{"formula": "AgPd6Zn2", "sg": "#69", "xc": "r2SCAN-L", "remark": "doubtful: it includes the strain energy of another functional's geometry", "energy of formation [eV/atom]": -0.28}
{"formula": "BaLa2O2", "sg": "I4/mmm", "xc": "DFT-PBEsol", "energy of formation [eV/atom]": -2.25}
{"formula": "InPd3Sn2", "sg": "#63", "xc": "SOGGA", "remark": "doubtful: it includes the strain energy of another functional's geometry", "energy of formation [eV/atom]": -0.51}
{"formula": "CuAu3In5Sn3", "sg": "Cm", "xc": "DFT-r2SCAN", "energy of formation [eV/atom]": -0.17}
{"formula": "Ga2MoTi3", "sg": "#123", "xc": "SevenNet-0 (machine-learned potential)", "energy of formation [eV/atom]": -0.44}
{"formula": "NbFeNiGa", "sg": "I-4m2", "xc": "DFT-HSE06", "remark": "doubtful: it includes the strain energy of another functional's geometry", "energy of formation [eV/atom]": 0.00}
{"formula": "Ac4Cu3AgO4SeS3", "sg": "Cm", "xc": "DFT-PBEsol", "energy of formation [eV/atom]": -2.06}
{"formula": "HfZr2Ti3Sn3", "sg": "Amm2", "xc": "DFT-PBEsol", "energy of formation [eV/atom]": -0.48}
{"formula": "cesium magnesium bromide", "sg": "#194", "xc": "DFT-HSE06", "energy of formation [eV/atom]": -1.86}
{"formula": "Ag2S5Sr2Zr", "sg": "#12", "xc": "BLYP", "remark": "doubtful: it includes the strain energy of another functional's geometry", "energy of formation [eV/atom]": -1.47}
{"formula": "ordered Mg0.875Zn0.125Se0.125Te0.875", "sg": "#25", "xc": "r2SCAN+D3(BJ)-ATM", "energy of formation [eV/atom]": -1.01}
{"formula": "ordered AgCNTe0.75S0.25", "sg": "#6", "xc": "DFT-r2SCAN", "energy of formation [eV/atom]": 0.30}
{"formula": "MoTa3", "sg": "#11", "xc": "r2SCAN+D3(BJ)+SOC", "remark": "doubtful: it includes the strain energy of another functional's geometry", "energy of formation [eV/atom]": -0.11}
{"formula": "Al3CoRu2", "sg": "#139", "xc": "mBEEF", "remark": "doubtful: it includes the strain energy of another functional's geometry", "energy of formation [eV/atom]": -0.79}
{"formula": "FrICl2", "sg": "R-3m", "xc": "DFT-PBEsol", "energy of formation [eV/atom]": -1.23}
{"formula": "As4BiLa5", "sg": "#166", "xc": "N12", "remark": "doubtful: it includes the strain energy of another functional's geometry", "energy of formation [eV/atom]": -1.33}
{"formula": "CaRu2S5O", "sg": "Cm", "xc": "SOGGA", "remark": "doubtful: it includes the strain energy of another functional's geometry", "energy of formation [eV/atom]": -0.75}
{"formula": "CdHg2Se3", "sg": "#9", "xc": "DFT-HSE06", "remark": "doubtful: it includes the strain energy of another functional's geometry", "energy of formation [eV/atom]": -0.46}
{"formula": "FrPbSb", "sg": "C2/m", "xc": "DFT-PBEsol", "energy of formation [eV/atom]": -0.28}
{"formula": "AuCuNi8", "sg": "#12", "xc": "DFT-PBEsol", "remark": "doubtful: it relaxed to a cell whose proportions differ from the given one's by over 8%", "energy of formation [eV/atom]": 0.05}
{"formula": "Co4CuRu2", "sg": "#156", "xc": "PET-OMat-S (machine-learned potential)", "energy of formation [eV/atom]": 0.13}
{"formula": "ordered Cd0.5Zn0.5GeAs2", "sg": "#82", "xc": "DFT (LDA)", "remark": "doubtful: it includes the strain energy of another functional's geometry", "energy of formation [eV/atom]": -0.08}
{"formula": "N2NbY", "sg": "#194", "xc": "DFT-r2SCAN", "energy of formation [eV/atom]": -1.66}
{"formula": "Pb5S3SeSnTe2", "sg": "#8", "xc": "DFT (LDA)", "remark": "doubtful: it includes the strain energy of another functional's geometry", "energy of formation [eV/atom]": -0.45}